DFT results

HSE gives tetragonal CrPtPd6 (No. 123) a density of states within about 0.2 eV of the Fermi level of 0.702 states/eV per atom, a spin polarisation near the Fermi level of 57.52 % and a largest spin moment on one atom of 3.680 μB.

vdW-DF-C09 predicts that tetragonal CaPdCuGa2 (No. 119) (at p = 7.5 GPa) has a density of states within about 0.2 eV of the Fermi level of 0.494 states/eV per atom.

LDA (VWN) predicts that IrAu7 (Fm-3m) has a density of states within about 0.2 eV of the Fermi level of 0.580 states/eV per atom.

LDA gives tetragonal V4CrMn (No. 123) (biaxially strained by +2.4% in the (100) plane, cell otherwise fixed) a density of states within about 0.2 eV of the Fermi level of 0.832 states/eV per atom, an energy relative to the unstrained cell of 23.23 meV/atom and a mean in-plane stress, positive in tension of 12.70 GPa.

LDA predicts that orthorhombic Hf4Zr2FeAs2 (No. 38) (uniaxial [010] strain of -3%, laterally clamped) has a density of states within about 0.2 eV of the Fermi level of 0.920 states/eV per atom.

r²SCAN gives tetragonal GaAlTe2 (No. 140) (lattice parameters set to GaAlSe2 values) a density of states within about 0.2 eV of the Fermi level of 0.025 states/eV per atom.

LDA gives V3Au (Pm-3m) a density of states within about 0.2 eV of the Fermi level of 1.602 states/eV per atom and a mean Fermi velocity of 2.731 10⁵ m/s.

r²SCAN+D3(BJ) gives orthorhombic ZrSe3 (No. 63) (lattice parameters set to TiSe3 values) a density of states within about 0.2 eV of the Fermi level of 0.144 states/eV per atom.

r²SCAN gives orthorhombic Pt3AgCu4 (No. 25) (uniaxial strain ∥ [010]: -1%) a density of states within about 0.2 eV of the Fermi level of 0.450 states/eV per atom, an energy relative to the unstrained cell of 0.249 meV/atom and a uniaxial stress, positive in tension of -0.658 GPa.

GGA-PBEsol predicts that MoPtGa (Cmmm) (+2% uniaxial strain along [100]) has a density of states within about 0.2 eV of the Fermi level of 0.654 states/eV per atom, an energy relative to the unstrained cell of 1.531 meV/atom and a uniaxial stress, positive in tension of 1.097 GPa.

r²SCAN+SOC gives hexagonal CaPdSb (No. 194) a density of states within about 0.2 eV of the Fermi level of 0.852 states/eV per atom.

vdW-DF2 gives orthorhombic AgCuNiSn (No. 47) (lattice parameters set to AgCuPdSn values) a density of states within about 0.2 eV of the Fermi level of 0.516 states/eV per atom, a mean Fermi velocity of 6.351 10⁵ m/s and a largest spin moment on one atom of 0.000 μB.

r²SCAN+D3(BJ) gives trigonal HfTiVSe6 (No. 156) a density of states within about 0.2 eV of the Fermi level of 0.300 states/eV per atom, a spin polarisation near the Fermi level of 59.60 % and a largest spin moment on one atom of 1.446 μB.

PBEsol+D3 predicts that tetragonal SrCu2GeO4 (No. 121) has a density of states within about 0.2 eV of the Fermi level of 0.166 states/eV per atom.

N12 predicts that NiAs-type TiTe (P63/mmc) (at 4.5 GPa) has a density of states within about 0.2 eV of the Fermi level of 0.498 states/eV per atom and a mean Fermi velocity of 2.313 10⁵ m/s.

optB88-vdW gives Ti (P6/mmm) (+1% uniaxial strain along [0001]) (remark: doubtful: the average over energy may be far from the value at the Fermi level itself, and can even change the other way) a density of states within about 0.2 eV of the Fermi level of 1.072 states/eV per atom.

optB86b-vdW predicts that TaSiGe (P3112) (-1.6% uniaxial strain along [0001]) has a density of states within about 0.2 eV of the Fermi level of 0.338 states/eV per atom.

LDA predicts that rhombohedral Sc4PtAu2Ga (No. 166) (lattice parameters set to Sc4PtCu2Ga values) has a density of states within about 0.2 eV of the Fermi level of 0.696 states/eV per atom.

GGA-PBEsol predicts that rutile NbO2 has a density of states within about 0.2 eV of the Fermi level of 0.498 states/eV per atom, a shear modulus (Hill average) of 99.96 GPa, a Young's modulus (Hill average) of 265.2 GPa, an energy relative to the I41/a structure of 21.89 meV/atom, a Poisson's ratio (Hill average) of 0.326 and a longitudinal speed of sound in a polycrystal of 8.085 km/s. As measured, NbO2 (tetragonal, I41/a) has a shear modulus of 97.19 GPa (296 K, Hill average from single-crystal constants, ultrasonic pulse), a Poisson's ratio of 0.319 (296 K, Hill average from single-crystal constants, ultrasonic pulse) and a longitudinal speed of sound of 7.832 km/s (296 K, Hill average from single-crystal constants, ultrasonic pulse).

BEEF-vdW predicts that tetragonal MnPtNi2 (No. 123) (at p = 2.5 GPa) has a density of states within about 0.2 eV of the Fermi level of 0.811 states/eV per atom, a mean Fermi velocity of 3.329 10⁵ m/s, a spin polarisation near the Fermi level of -6.30 % and a largest spin moment on one atom of 3.503 μB.

OFR2 predicts that tetragonal Zr6RuRh (No. 139) has a density of states within about 0.2 eV of the Fermi level of 1.013 states/eV per atom.

GGA-PBEsol gives orthorhombic Zr3Ni2Cu (No. 65) a density of states within about 0.2 eV of the Fermi level of 1.148 states/eV per atom.

MS-PBEl gives monoclinic BaZnIn (No. 12) a density of states within about 0.2 eV of the Fermi level of 0.770 states/eV per atom.

GGA-PBEsol gives triclinic Ta2Ga3 (No. 2) (remark: doubtful: it relaxed to a cell whose proportions differ from the given one's by over 8%) a density of states within about 0.2 eV of the Fermi level of 0.404 states/eV per atom.